Computed values

Formula & Space group & Case & Functional & Remark & Result \\
\hline
NaInSe2 & #166 & +3.6% biaxial strain in the (0001) plane, other dimensions held & GGA-PBEsol & - & total energy per atom referenced to zero strain 19.05 meV/atom; ⟨σ∥⟩ (tension positive) 3.598 GPa \\
B3 zinc oxide & - & +0.75% biaxial strain in the (001) plane & r2SCAN+rVV10 & - & total energy per atom referenced to zero strain 0.416 meV/atom; ⟨σ∥⟩ (tension positive) 0.760 GPa \\
Ge5Si & #156 & +2.25% biaxial strain in the (11-20) plane & GFN1-xTB (tight binding) & - & total energy per atom referenced to zero strain 9.669 meV/atom; ⟨σ∥⟩ (tension positive) 2.737 GPa \\
CuAu-ordered InGaP2 & P-4m2 & +3% biaxial strain in the (001) plane, other dimensions held & GFN1-xTB (tight binding) & - & total energy per atom referenced to zero strain 19.87 meV/atom; ⟨σ∥⟩ (tension positive) 4.109 GPa \\
ordered In0.5Ga0.5N & #166 & +3% uniaxial strain along [0001], other dimensions held & GFN1-xTB (tight binding) & - & total energy per atom referenced to zero strain 5.978 meV/atom; uniaxial stress σ (positive in tension) 4.974 GPa \\
beryllium & #194 & +2.4% uniaxial strain along [0001], other dimensions held & optB88-vdW & doubtful & total energy per atom referenced to zero strain 5.122 meV/atom \\
sodium telluride & #225 & -0.8% uniaxial strain along [110] & SCAN & - & total energy per atom referenced to zero strain 0.317 meV/atom; uniaxial stress σ (positive in tension) -0.396 GPa \\
L12 ScAl3 & Pm-3m & +1.6% biaxial strain in the (111) plane & PET-OMat-S (machine-learned potential) & - & total energy per atom referenced to zero strain 4.454 meV/atom; ⟨σ∥⟩ (tension positive) 2.546 GPa \\
rubidium & #229 & +1.6% biaxial strain in the (001) plane & LDA & doubtful: the k-mesh, or the interpolation on it, may be too coarse & total energy per atom referenced to zero strain -0.757 meV/atom; ⟨σ∥⟩ (tension positive) -0.026 GPa \\
LiNbO2 & P63/mmc & -1.5% biaxial strain in the (0001) plane & GGA-PBEsol & - & total energy per atom referenced to zero strain 7.937 meV/atom; ⟨σ∥⟩ (tension positive) -8.696 GPa \\
cubic aluminum antimonide & - & +4.5% biaxial strain in the (001) plane & PET-OMat-S (machine-learned potential) & - & total energy per atom referenced to zero strain 25.62 meV/atom; ⟨σ∥⟩ (tension positive) 2.854 GPa \\
CaC2-type barium peroxide & - & -1.2% biaxial strain in the (001) plane & GGA-PBEsol & - & total energy per atom referenced to zero strain 3.274 meV/atom; ⟨σ∥⟩ (tension positive) -2.497 GPa \\
cubic BAs & F-43m & +1.2% biaxial strain in the (110) plane & r²SCAN & - & total energy per atom referenced to zero strain 4.181 meV/atom; ⟨σ∥⟩ (tension positive) 4.267 GPa \\
hcp magnesium & #194 & +1.5% biaxial strain in the (10-10) plane & EAM (force field) & - & total energy per atom referenced to zero strain 2.203 meV/atom; ⟨σ∥⟩ (tension positive) 1.019 GPa \\
wurtzite zinc sulfide & - & +1.6% biaxial strain in the (0001) plane & GGA-PBEsol & - & total energy per atom referenced to zero strain 4.147 meV/atom; ⟨σ∥⟩ (tension positive) 2.413 GPa \\
GaBP2 & #156 & +3% biaxial strain in the (0001) plane, other dimensions held & GGA-PBEsol & - & total energy per atom referenced to zero strain 21.19 meV/atom; ⟨σ∥⟩ (tension positive) 7.154 GPa \\
wurtzite gallium nitride & - & +0.8% biaxial strain in the (11-20) plane & Stillinger-Weber (force field) & - & total energy per atom referenced to zero strain 1.767 meV/atom; ⟨σ∥⟩ (tension positive) 3.053 GPa \\
lithium zirconium nitride & #164 & +2% uniaxial strain along [11-20], other dimensions held & GGA-PBEsol & - & total energy per atom referenced to zero strain 4.315 meV/atom; uniaxial stress σ (positive in tension) 6.915 GPa \\
rock-salt tin arsenide & #225 & +2% uniaxial strain along [001], other dimensions held & SevenNet-0 (machine-learned potential) & - & total energy per atom referenced to zero strain 3.755 meV/atom; uniaxial stress σ (positive in tension) 2.366 GPa \\
Ca3PCl3 perovskite & - & -3% biaxial strain in the (001) plane & LDA & - & total energy per atom referenced to zero strain 19.64 meV/atom; ⟨σ∥⟩ (tension positive) -4.600 GPa \\
carbon & #227 & -0.8% uniaxial strain along [001] & GGA-PBEsol & - & total energy per atom referenced to zero strain 1.576 meV/atom; uniaxial stress σ (positive in tension) -8.375 GPa \\
fcc silver & - & +0.75% biaxial strain in the (001) plane & SCC-DFTB (tight binding) & doubtful: the k-mesh, or the interpolation on it, may be too coarse & total energy per atom referenced to zero strain -0.558 meV/atom; ⟨σ∥⟩ (tension positive) -0.243 GPa \\
3C-silicon carbide & - & +2% uniaxial strain along [110] & EDIP (force field) & - & total energy per atom referenced to zero strain 4.741 meV/atom; uniaxial stress σ (positive in tension) 7.198 GPa \\
B2 PdCu & Pm-3m & +3% biaxial strain in the (110) plane & PET-OMAD-S (machine-learned potential) & - & total energy per atom referenced to zero strain 19.00 meV/atom; ⟨σ∥⟩ (tension positive) 7.267 GPa \\
hexagonal close-packed rhenium & - & +1.5% biaxial strain in the (10-10) plane & EAM (force field) & - & total energy per atom referenced to zero strain 13.11 meV/atom; ⟨σ∥⟩ (tension positive) 9.399 GPa \\
ordered Mg0.5Zn0.5O & #123 & +1.5% shear strain between [001] and [100] & AM05+U & - & total energy per atom referenced to zero strain 0.788 meV/atom; stress in shear 1.852 GPa \\
rhombohedral aluminum carbide & - & +1% biaxial strain in the (0001) plane, other dimensions held & GGA-PBEsol & - & total energy per atom referenced to zero strain 2.969 meV/atom; ⟨σ∥⟩ (tension positive) 4.285 GPa \\
white tin (tin) & - & -2.4% biaxial strain in the (001) plane & PET-OMAD-S (machine-learned potential) & - & total energy per atom referenced to zero strain 12.07 meV/atom; ⟨σ∥⟩ (tension positive) -3.175 GPa \\
B2 AuZn & - & -0.8% biaxial strain in the (001) plane & GGA-PBEsol & doubtful & total energy per atom referenced to zero strain -0.035 meV/atom \\
ordered Sc0.5In0.5N & #160 & +1.6% biaxial strain in the (0001) plane & LDA & - & total energy per atom referenced to zero strain 6.476 meV/atom; ⟨σ∥⟩ (tension positive) 4.396 GPa \\
NaNCO & #160 & -1% biaxial strain in the (11-20) plane & PET-OMat-S (machine-learned potential) & - & total energy per atom referenced to zero strain 0.586 meV/atom; ⟨σ∥⟩ (tension positive) -0.687 GPa \\
antifluorite beryllium carbide & - & -3% biaxial strain in the (001) plane & GGA-PBEsol & - & total energy per atom referenced to zero strain 23.83 meV/atom; ⟨σ∥⟩ (tension positive) -20.05 GPa \\